DFT results

## monoclinic HfO2 (P21/c), Mg on Hf's site next to Si on Hf's site, charge -2, atom: Si with 4 O at 1.64 to 1.70 Å, part of the defect
r²SCAN results
Bader charge of Si (ground state): 3.15 e

## NiSi(010) (clean surface, Pnma indexing, b = shortest axis), Si atom (in C3H9Si; bonded to 3 C, and to Si of the surface) of reacted SiMe3F (split into C3H9Si (on Si) and F (on Si)), 0.89 nm⁻² coverage
r2SCAN on r2SCAN+rVV10 geometries results
remark: the thin slab distorts; the surface is metastable, as it has a lower form; other products may be lower
Bader charge of Si (ground state): 2.32 e
Bader charge of Si (with the core hole, counting its charge): 1.03 e
adsorbate's gain of Bader electrons with the core hole (which overstates the charge transfer): 1.14

## β-Si3N4(10-10) slab terminated by 4.5 NH2 and 4.5 NH per square nanometer of surface, surface Si atom (bonded to 4 N; 1.7 Å below the surface's top heavy atom; one of 6 alike)
r2SCAN on r2SCAN+rVV10 geometries results
Bader charge of Si (ground state): 3.08 e
Bader charge of Si (with the core hole, counting its charge): 3.06 e

## α-quartz SiO2 (P3221), S on O's site next to interstitial F, charge +1
r²SCAN results
Bader charge of Si (one atom 3.1 Å from the defect's centre): 3.24 e
Bader charge of O (mean over 2 atoms 3.3 Å from the defect's centre): -1.61 e
Bader charge of O (mean over 3 atoms 3.4 Å from the defect's centre): -1.61 e

## (2×1)-reconstructed Si0.5Ge0.5(100) with each dimer atom capped by a single H, surface Si atom (bonded to 2 Si and Ge, and to O of the adsorbate; 1.3 Å below the adsorbate-free surface's top heavy atom) beside reacted RuO4 (split into O3Ru (on Ge and Si) and O (on Si)), 0.82 nm⁻² coverage
r2SCAN on r2SCAN+rVV10 geometries results
remark: one random arrangement of the alloy; other products may be lower
Bader charge of Si (ground state): 1.01 e
Bader charge of Si (with the core hole, counting its charge): -0.02 e

## Si2N2O (Cmc21), B on Si's site next to a vacancy of O, charge -1
r²SCAN results
remark: the vacancy's electrons may be shared out unevenly
Bader charge of Si (one atom 4.8 Å from the defect's centre): 3.12 e

## bare Si(100) slab with p(2×2) dimer buckling, surface Si atom (bonded to 3 Si, and to I of the adsorbate; 0.4 Å below the adsorbate-free surface's top heavy atom; one of 2 alike) beside intact adsorbed HfI4, 0.85 nm⁻² coverage
r2SCAN on r2SCAN+rVV10 geometries results
Bader charge of Si (ground state): 0.09 e
Bader charge of Si (with the core hole, counting its charge): -0.96 e
range of the initial-state Si 2p3/2 shifts over the like atoms (highest less lowest): 0.11 eV

## clean Si-Co-Si trilayer-terminated CoSi2(111), surface Si atom (bonded to H, 3 Co and 3 Si; 0.1 Å below the adsorbate-free surface's top heavy atom) beside reacted SiH3(NiPr2) (split into C6H16NSi (on Co and Si) and H (on Co and Si)), 0.91 nm⁻² coverage
r2SCAN on r2SCAN+rVV10 geometries results
remark: other products may be lower
Bader charge of Si (ground state): 0.85 e
Bader charge of Si (with the core hole, counting its charge): -0.26 e